Calculated properties

Compound, System, Theory, Remark, Result
"aminated monoclinic HfO2(001) (bridging NH2: 3.8 nm⁻², bridging OH: 3.8 nm⁻²)", "F atom (bonded to 2 Hf of the surface) of reacted NF3 (split into F2N (on N) and F (on Hf)), adsorbed at a surface density of 0.95 × 10¹⁴ per cm²", r²SCAN ΔSCF on r²SCAN+rVV10 geometries, "not checked against measurements; the surface is metastable, as it has a lower form; other products may be lower", F 1s binding energy shift relative to F bonded to N in gas-phase NF3 -5.53 eV; initial-state contribution to the fluorine 1s chemical shift from fluorine bonded to nitrogen in NF3 vapour -3.66 eV; final-state relaxation contribution to the F 1s chemical shift from fluorine bonded to nitrogen in the free NF3 molecule -1.87 eV
"bare Si0.5Ge0.5(100), with buckled dimers (p(2×2))", "F atom (bonded to Si of the surface; F-surface Si 1.60 Å; one of 2 alike) of reacted ClF3 (split into Cl (on Ge) and 3 × F (on Si)), coverage 0.82 per nm²", r²SCAN ΔSCF on r²SCAN+rVV10 geometries, not checked against measurements; one random arrangement of the alloy; other products may be lower, "F 1s binding energy shift with respect to the mean F bonded to Cl in the free ClF3 molecule (3 atoms) -2.82 eV; initial-state F 1s core-level shift vs. F bonded to Cl in gas-phase ClF3, averaged over 3 such atoms -1.29 eV; final-state relaxation contribution to the F 1s core-level binding-energy shift vs. gaseous ClF3 (F bonded to Cl, mean over 3 such atoms) -1.53 eV"
"(OH + H)/Ge(100)-(2×1) (one pair per dimer, all OH on one side of the row)", "F atom (in F2N; bonded to N; one of 2 alike) of reacted NF3 (split into F2N (on Ge) and F (on Ge)), adsorbed at a surface density of 0.78 × 10¹⁴ per cm²", r²SCAN ΔSCF on r²SCAN+rVV10 geometries, "not checked against measurements; other products may be lower; less sure, as electrons probably drifted into a level that the hole pulls down", F 1s binding energy shift relative to F bonded to N in gas-phase NF3 -4.04 eV; final-state relaxation contribution to the F 1s chemical shift from fluorine bonded to nitrogen in the free NF3 molecule -2.94 eV
bare Co(0001) slab, "F atom (bonded to C; one of 6 alike) of intact adsorbed hexafluorobutadiene, adsorbed at a surface density of 1.19 × 10¹⁴ per cm²", RPBE ΔSCF on r²SCAN+rVV10 geometries, not checked against measurements, "ΔEB(F 1s) + Φ(adsorbate-free surface), relative to the average over 6 F bonded to C in gaseous C4F6 -3.40 eV"
"clean, distorted cubic TaN(100) surface", "F atom (bonded to C; one of 2 alike) of intact adsorbed CHF3, adsorbed at a surface density of 0.65 × 10¹⁴ per cm²", r²SCAN ΔSCF on r²SCAN+rVV10 geometries, "not checked against measurements; the thin slab distorts; the surface is metastable, as it has a lower form; the slab is probably too thin, so it may be 0.4 eV off; the hole is probably overscreened in this small cell", ΔBE(F 1s) vs. F bonded to C in CHF3(g) (adsorbate-free surface work function Φ added) -1.23 eV; electronic relaxation part of the work-function-corrected fluorine 1s XPS shift vs. F attached to C in CHF3 vapour (Φ of the adsorbate-free surface added) -1.93 eV
bare Al(111) slab, "F atom (bonded to C; one of 6 alike) of intact adsorbed hexafluoroacetylacetone (enol), adsorbed at a surface density of 0.91 × 10¹⁴ per cm²", PBEsol ΔSCF on r²SCAN+rVV10 geometries, not checked against measurements; the hole is probably overscreened in this small cell, "core-level F 1s binding-energy shift (relative to F bonded to C in gaseous Hhfac, a mean over 6 such atoms, after adding the adsorbate-free surface's work function) -2.04 eV"
bare Cu(111) slab, "F atom (bonded to C; one of 3 alike) of intact adsorbed CF3I, adsorbed at a surface density of 1.14 × 10¹⁴ per cm²", RPBE ΔSCF on r²SCAN+rVV10 geometries, "not checked against measurements; a charge-transfer final state, so the main line may lie higher", ΔBE(F 1s) vs. F bonded to C in CF3I(g) (adsorbate-free surface work function Φ added) -2.25 eV
bare Pt(111) slab, "F atom (bonded to C; one of 6 alike) of intact adsorbed hexafluoroacetylacetone (enol), adsorbed at a surface density of 0.94 × 10¹⁴ per cm²", r²SCAN ΔSCF on r²SCAN+rVV10 geometries, not checked against measurements, "core-level F 1s binding-energy shift (relative to F bonded to C in gaseous Hhfac, a mean over 6 such atoms, after adding the adsorbate-free surface's work function) -1.89 eV; initial-state part of the F 1s shift (relative to F bonded to C in gaseous Hhfac, a mean over 6 such atoms, after adding the adsorbate-free surface's work function) -0.01 eV; final-state (screening) part of the F 1s shift (relative to F bonded to C in gaseous Hhfac, a mean over 6 such atoms, after adding the adsorbate-free surface's work function) -1.88 eV"
clean TiN(100) surface, "F atom (bonded to C) of intact adsorbed CF, adsorbed at a surface density of 0.86 × 10¹⁴ per cm²", PBEsol ΔSCF on r²SCAN+rVV10 geometries, "not checked against measurements; at best metastable, as a reacted form is lower", ΔBE(F 1s) vs. F bonded to H in HF(g) (adsorbate-free surface work function Φ added) -5.88 eV
Ir(111) surface with a 1/4 ML (2×2) oxygen overlayer in fcc hollow sites, "F atom (bonded to Ti, and to Ir of the surface; F-Ti 1.93 Å, F-surface Ir 2.14 Å) of intact adsorbed TiF4, adsorbed at a surface density of 0.98 × 10¹⁴ per cm²", RPBE ΔSCF on r²SCAN+rVV10 geometries, "not checked against measurements; partly dissociated, with a bond stretched by over 18%; a bond of the surface opens", ΔBE(F 1s) vs. F bonded to Ti in TiF4(g) (adsorbate-free surface work function Φ added) -3.56 eV
bare C54-TiSi2(001), "F atom (bonded to Ti of the surface) of reacted CF (split into C (on Si and Ti) and F (on Ti)), coverage 0.64 per nm²", r²SCAN ΔSCF on r²SCAN+rVV10 geometries, "not checked against measurements; the thin slab distorts; the surface is metastable, as it has a lower form; other products may be lower", "ΔBE(F 1s) vs. F bonded to H in HF(g) (adsorbate-free surface work function Φ added) -6.81 eV; F 1s BE shift, initial-state part (adsorbate-free surface WF added, reference: F bonded to H in gas-phase HF) -1.52 eV; electronic relaxation part of the work-function-corrected fluorine 1s XPS shift vs. F attached to H in HF vapour (Φ of the adsorbate-free surface added) -5.29 eV"
cubic Y2O3, "F–Ca defect pair (F_O–Ca_Y), charge 0, on the Y site with 6 O at 2.28 Å, atom: F with 3 Y at 2.33 to 2.46 Å, 1 Ca at 2.43 Å and 4 O at 2.86 to 2.99 Å, part of the defect", r²SCAN ΔSCF, "such values missed their lab check, which had only other elements", F 1s XPS chemical shift vs. F on the O site (q = +1) -0.46 eV; initial-state F 1s binding-energy shift with respect to the F_O defect with charge +1 -0.50 eV; core-hole screening contribution to the F 1s binding-energy shift with respect to substitutional F_O with charge +1 0.04 eV
alpha-Al2O3, "Zr–F defect pair (Zr_Al–F_O), charge -2, atom: F with 2 Al at 1.81 to 1.93 Å, 5 O at 2.17 to 2.36 Å and 1 Zr at 2.20 Å, part of the defect", PBEsol ΔSCF on r²SCAN geometries, "such values missed their lab check, which had only other elements", F 1s XPS chemical shift vs. F on the O site (q = +1) -4.14 eV
bare W(110), "F atom (bonded to C; one of 3 alike) of intact adsorbed CF3COOH, coverage 0.88 per nm²", r²SCAN ΔSCF on r²SCAN+rVV10 geometries, not checked against measurements, "ΔBE(F 1s) vs. F bonded to C in CF3COOH(g) (adsorbate-free surface work function Φ added) -1.93 eV; F 1s BE shift, initial-state part (adsorbate-free surface WF added, reference: F bonded to C in gas-phase CF3COOH) -0.02 eV; electronic relaxation part of the work-function-corrected fluorine 1s XPS shift vs. F attached to C in CF3COOH vapour (Φ of the adsorbate-free surface added) -1.91 eV"
clean Cu2O(111) surface, "F atom (bonded to C; one of 6 alike) of intact adsorbed hexafluoroacetylacetone (enol), adsorbed at a surface density of 0.81 × 10¹⁴ per cm²", PBEsol ΔSCF on r²SCAN+rVV10 geometries, "not checked against measurements; another termination may be more stable; the surface is metastable, as it has a lower form; includes a rearrangement of the slab; at best metastable, as a reacted form is lower; less sure, as electrons probably drifted into a level that the hole pulls down", "core-level F 1s binding-energy shift relative to F bonded to C in gaseous Hhfac, a mean over 6 such atoms -2.03 eV"
4H-SiC, "Ga–F defect pair (Ga_Si–F_C), 4H polytype, charge 0, on the Si site with 4 C at 1.89 to 1.90 Å and the C site with 4 Si at 1.89 Å, atom: F with 1 Si at 1.66 Å and 1 Ga at 2.07 Å, part of the defect", HSE06 ΔSCF on r²SCAN geometries, "such values missed their lab check, which had only other elements", F 1s XPS chemical shift vs. F on the C site (q = +1) -1.11 eV